First-principles data

According to r2SCAN, against HSE06's band edges, a Cu_Ga center in Sr3Ga2O6 in I4/mmm has a position of the defect's donor level below E_CBM of 2.18 eV, an E_A − E_V of 1.31 eV and a deepest defect level measured from the nearest band edge of 1.31 eV.
At the r2SCAN meta-GGA level, thortveitite-type scandium pyrogermanate shows a self-trapping energy E_ST of a hole of 1.42 eV and a depth of the in-gap state of the self-trapped hole of 3.14 eV.
According to r2SCAN meta-GGA, ScMg3Au2 in Pmc21 has a shear modulus μ of 20 GPa and a Young's modulus of elasticity of 55 GPa.
According to r2SCAN+rVV10, a V_Se^0 center in In4AsSe3 in I4/mmm (Se-rich chemical potentials) has a formation energy of 1.47 eV.
At the r2SCAN meta-GGA level, WGa26As27 in F-43m shows a ρ of 5.42 g/cm3, a decomposition energy (negative if stable) of 52 meV/atom and a cohesive energy (E_coh) of 3.34 eV atom⁻¹.
At the TDDFT on the F centre (PBE0, in an embedded cluster) level, RbNaO in P4/nmm shows an average TD-DFT excitation energy of the F-center absorption band of 3.40 eV, a TD-DFT energy of the lowest component of the F-centre absorption band of 3.344 eV and a F-centre absorption band splitting by time-dependent density functional theory of 0.09 eV.
According to r2SCAN meta-GGA, Nb8Re in I4/mmm has a magnetic moment of 0.00 Bohr magnetons per atom.
At the r2SCAN meta-GGA level, cubic BaMoO3 shows a K_0 of 184 GPa.